DFT results

## Ba3La intermetallic (#187)
HISS results
bulk modulus: 11 GPa

## Mo3Cr intermetallic (#71)
PBEsol results
bulk modulus: 275 GPa

## Ti4SiC2Sb (#187)
PBEsol results
bulk modulus: 162 GPa

## TaIrTiAl (F-43m)
PBEsol results
remark: not the ground state
bulk modulus: 197 GPa

## Pd2CuAl intermetallic (#65)
PET-OMat-S (machine-learned potential) results
bulk modulus: 154 GPa

## Cd4MgBeSe5Te (#8)
PET-OMat-S (machine-learned potential) results
bulk modulus: 45 GPa

## molybdenum hafnium carbide (MoHf2C3) (#156)
PET-OMat-S (machine-learned potential) results
bulk modulus: 172 GPa

## gallium aluminum antimonide (GaAlSb2) (#156)
PBEsol results
bulk modulus: 53 GPa

## cesium lithium thorium oxide (Cs2Li2ThO4) (#12)
HSE06 results
bulk modulus: 48 GPa

## AgHg2AlS4 (I-42m)
PBEsol results
bulk modulus: 66 GPa

## GaSbSSe3 (#1)
HSE06 results
bulk modulus: 15 GPa

## Sc4BiSb3Se4 (#107)
PBEsol results
bulk modulus: 59 GPa

## calcium magnesium bismuth arsenide (CaMg2BiAs) (#156)
PBEsol results
bulk modulus: 45 GPa

## ScAg2Zn3 intermetallic (#191)
PBEsol results
bulk modulus: 104 GPa

## zirconium nickel silicide (ZrNiSi) (#189)
PBEsol results
bulk modulus: 174 GPa

## In3BNSb3 (#160)
PET-OMat-S (machine-learned potential) results
bulk modulus: 43 GPa

## copper gallium germanide (CuGaGe) (#129)
PBEsol results
bulk modulus: 91 GPa

## B5Bi2As2Sb (#160)
PBEsol results
bulk modulus: 104 GPa

## hafnium tungsten nitride (Hf3WN4) (#65)
PBEsol results
bulk modulus: 306 GPa

## gallium selenide (Ga2Se5) (#12)
HSE06+D3(BJ) results
bulk modulus: 28 GPa

## Mg3Zn5S5Te3 (#156)
PET-OMat-S (machine-learned potential) results
bulk modulus: 50 GPa

## Ru2CuAl3 intermetallic (#123)
PBEsol results
bulk modulus: 183 GPa

## Ba2SrAu (P4/mmm)
HSE06 results
bulk modulus: 16 GPa

## MgCdZn2Te2S2 (Cm)
SevenNet-0+D3(BJ) (machine-learned potential) results
bulk modulus: 53 GPa

## Ta3Pt4 intermetallic (#139)
PBEsol results
bulk modulus: 264 GPa

## hexagonal close-packed Li
PBEsol results
bulk modulus: 14 GPa
measured: Li (bcc, Im-3m): bulk modulus 11.6 GPa (298 K)

## Li3SbSe3S (#8)
PET-OMat-S+D3(BJ) (machine-learned potential) results
bulk modulus: 31 GPa

## SrCa2Ga (P4/mmm)
PBEsol results
bulk modulus: 22 GPa

## RbZn5 (P6/mmm)
PET-MAD-S 1.6 (machine-learned potential) results
bulk modulus: 41 GPa

## silver aluminum tin telluride (AgAlSnTe4) (#82)
MACE-MPA-0+D3(BJ) (machine-learned potential) results
bulk modulus: 31 GPa

## BaYTe2F (#123)
PET-MAD-S 1.6+D3(BJ) (machine-learned potential) results
bulk modulus: 51 GPa

## BaAuAl6 intermetallic (#123)
PBEsol results
bulk modulus: 73 GPa